The reaction SiMe2(nOct)(NMe2) → SiMe2(nOct)* + NMe2* (SiMe2(nOct)(NMe2) = (dimethylamino)dimethyl(octyl)silane) on amorphous HfO2 surface with an OH density of 6.7 nm⁻² (2.39 nm² surface unit cell, gas-phase pressure of 10 Pa) was studied in transition-state theory on ωB97M-V//r²SCAN+rVV10 (remark: r2SCAN+rVV10 missed its lab check on sticking probabilities; includes a rearrangement of the surface; one patch of a glass that a learned potential made; other bonds change too; the product can fall back, so it assumes a further step that takes 1 s; with estimated vibrations), where its log10(r_net / s⁻¹) per site at 150 °C, competing reactions neglected equals -11.6, its log10(r_net / s⁻¹) per site at 250 °C, competing reactions neglected equals -9.9, its log10(r_net / s⁻¹) per site at 350 °C, competing reactions neglected equals -10.3 and its log10(r_net / s⁻¹) per site at 450 °C, competing reactions neglected equals -11.5.